{"formula": "Li₂GaAlO₄", "sg": "C222₁, No. 20", "xc": "SevenNet-0+D3(BJ) (machine-learned potential)", "lowest zone-center optical phonon frequency (negative if imaginary) [cm^-1]": 85.38}
{"formula": "Fe₃Ni₂", "sg": "P4/mmm, No. 123", "case": "biaxially strained by -2% in the (001) plane", "experiment": "unstrained Fe0.6Ni0.4 (alloy, Fm-3m): ordered moment 2.44 μB (polycrystal, for Fe, 298 K, disordered, neutron scattering)", "xc": "GGA-PBEsol", "DOS near E_F (about ±0.2 eV) [states/eV per atom]": 0.716, "spin polarization near the Fermi level [%]": -5.93, "largest atomic spin magnetic moment [μ_B]": 2.385, "mean biaxial stress (tension positive) [GPa]": -7.359}
{"formula": "KCaCO₃F", "sg": "P6̄m2, No. 187", "case": "biaxially strained by -1% in the (0001) plane", "xc": "HSE06@PBE", "theoretical bandgap [eV]": 6.21}
{"formula": "GaAlO₃", "sg": "Cm, No. 8", "xc": "GGA-PBEsol", "E_f [eV/atom]": -2.53}